monoclinic CaZr5C3 [No. 11] was studied in r²SCAN, where its ΔE_f equals -0.67 eV per atom.
orthorhombic YFe2SiC [No. 63] was studied in GGA-PBEsol, where its modulus of rigidity equals 99 GPa and its Young's modulus E equals 254 GPa.
The (010) surface of monoclinic SrCaFeNbO6 [No. 15] was studied in r²SCAN, where its E_surf equals 1.26 J/m^2.
Within r²SCAN, HfWN3 [Pnma] is found to have a theoretical density of 13.36 g/cm3, an energy above the convex hull of competing phases of 133 meV per atom, a cohesive energy per atom of 6.81 eV per atom and an electronic density of states at the Fermi level N(E_F) of 0.25 per eV per atom.
The (10-11) surface of C14 WFe2 was studied in r²SCAN, where its E_surf equals 2.90 J/m^2.
Within r2SCAN+rVV10, cubic Ba2AgSb [No. 225] is found to have a volume per atom of 35.2 Å³ per atom.
Within r²SCAN, rhombohedral TiTaO3F3 [No. 146] is found to have a magnetization M of 0.00 Bohr magnetons per atom.
tetragonal Ni3PdPt2 [No. 123] was studied in r²SCAN, where its magnetization M equals 0.62 Bohr magnetons per atom.
Within r²SCAN, Cs3BaI5 [Cm] is found to have a ΔE_f of -1.84 eV per atom.
tetragonal Pd2FeGa [No. 139] was studied in r²SCAN, where its volume per atom equals 14.1 Å³ per atom.
Within r²SCAN, orthorhombic SrAlO2F [No. 20] is found to have a ΔE_f of -3.50 eV per atom.
Within r²SCAN, monoclinic BaLa3O3 [No. 5] is found to have a maximum on-site magnetic moment of 0.31 μB, a net magnetization of 0.00 T, an abs(P(E_F)) of 4 % and an energy by which FM order is favored over the best competing order of -6 meV per magnetic atom.